First-principles data

transition-state theory on rev-vdW-DF2//r2SCAN+rVV10 (no better than guessing on published processes) gives the initial uptake of tricarbonyl(trimethylenemethane)ruthenium after the inhibitor acetic acid (100 Pa; a full layer wherever it stays) on clean TiN(100) vs. a-SiO2 with 4.1 OH/nm² (P_prec = 10 Pa) (remark: this method missed its lab check on sticking probabilities; first steps on ideal surfaces, not a film's selectivity; one patch of a glass that a learned potential made; the limits are for a further step that takes 1 s or no time; the reference surface relaxed to a lower form; the slab has a lower form; this approach missed its lab check on selectivity; uptake on SiO2 may be too high; uptake on TiN(100) may be too low) a lower end of the estimated range of log10 of the TiN(100) versus SiO2 uptake-rate ratio at 150 °C of -24.2 and an upper limit of the common logarithm of the ratio of the uptake rate on the (100) surface of TiN to that on SiO2 at 150 °C of -22.9.